First-principles data

GGA-PBEsol gives the (110) surface plane of Hf₂PdCu (P4/mmm, tetragonal) (4.6 Å film) a N(E) within ~0.2 eV of E_F of 1.435 states/eV per atom. rev-vdW-DF2 predicts that a (001)-oriented slab of Ir₂Ni (about 12 Å thick ({110} on the underlying cubic axes)) has a N(E) within ~0.2 eV of E_F of 1.492 states/eV per atom. r²SCAN gives a neutral Se vacancy in a sheet of VSe2H (48-atom cell) an ionization energy of 5.55 eV. r2SCAN+D3(BJ) predicts that ScSb₃Se₃Te₃ (Cm, monoclinic) has a computed maximum gap around the Fermi energy of 0.482 eV and a computed energy gap between occupied and unoccupied states of 0.482 eV. GGA-PBEsol gives the (100) surface plane of FeIrPt₆ (I4/mmm, tetragonal) (7.7 Å film) a mean nearest-neighbour (NN) spacing of 2.632 Å, a distance between the top and bottom atomic planes of the slab of 5.740 Å and a shortest interatomic distance of 2.592 Å. r²SCAN gives Y₃GaSi₃ (Imm2, orthorhombic) a computed E_gap of 0.00 eV. N12 gives Cu₂CdGeSeTe₃ (Cm, monoclinic) (remark: doubtful: it includes the strain energy of another functional's geometry) an E_f of -0.18 eV per atom. PET-OMAD-S (machine-learned potential) predicts that a neutral Sc-on-Zr antisite in ScZrSi (P4/nmm) (24-atom cell, from the pure elements) has a formation energy E_f of 0.12 eV.